Computed values

compound, symmetry, system, functional, remark, electron effective mass [m₀]
rhombohedral ordered Ge₁.₅Si₁.₅N₄, #146, "-4.5% (0001) biaxial strain, out-of-plane dimension fixed", GLLB-SC, -, 0.40
ordered Hf₀.₅Ti₀.₅S₃, -, "2D slab, ε_biax = -1% in plane", DFT-PBEsol, -, 0.48
Lu2Si3N4O3, P-421m, -, AM05, -, 0.47
tetragonal HfSn₃O₈, #115, -, DFT-PBEsol, -, 0.21
monoclinic AgSbO₂, #12, -, TPSS, -, 0.72
cubic Zr₃SiO₈, #215, +1.2% [110] uniaxial strain, DFT-r2SCAN, -, 2.94
ScYN2, P3m1, -, DFT-PBE, -, 0.74
tetragonal bismuth arsenate, #88, "+2% (001) biaxial strain, out-of-plane dimension fixed", DFT-PBE, -, 0.56
ZrSe2, P42/nmc, -, DFT-PBE, doubtful: the result may have an error that comes from the set-up or the analysis, 0.20
Ta2S5, Pmmn, -, RPBE, -, 1.04
monoclinic lanthanum disilicate, #11, (001)-plane biaxial strain: +0.5%, DFT-PBEsol, doubtful: two programs disagree under PBEsol, 0.72
SnCdGe2N4, Cm, -, vdW-DF, doubtful: the gap is so narrow that the bands may be inverted, 0.43
pyrite-type CdSe₂, #205, (001)-plane biaxial strain: +1%, DFT-PBEsol, -, 0.39
Al6PAs2Sb3, P3m1, +2.25% biaxial strain in the (0001) plane, DFT-r2SCAN, -, 0.24
rhombohedral InGaS₃, #155, (0001)-plane biaxial strain: +0.8%, DFT-PBEsol, -, 0.06
Sr2ZnWO6, P21/c, +1.5% uniaxial strain along [010], optB88-vdW, -, 1.93